Sb2SSeTe (C2/m), sheet, 2 layers by HISS => calculated VBM–CBM gap 0.7 eV
As1 Co1 Nb1 (Pnma), (010) slab, 5.6 Å film by hybrid DFT (HSE06) => calculated VBM–CBM gap 0.0 eV